When an In atom (bonded to 5 O; to 6 O without the defect; 2.06 Å from the defect) at an O vacancy (charge 0; the missing O was bonded to 3 In; nearest metals In at 1.7 Å, In at 2.1 Å, In at 2.4 Å, Ga at 2.9 Å and Ga at 3.5 Å) in amorphous InGaZnO4 generated with a cooling rate of 3 K/ps is calculated with DFT (r2SCAN) (remark: not checked against measurements; a learned potential made the glass; with the core hole its sign may differ), the initial-state In 1s binding-energy shift (relative to its element's mean in the defect-free film) is -0.05 eV and the initial-state In 1s binding-energy shift (relative to the same atom without the defect) is 0.39 eV.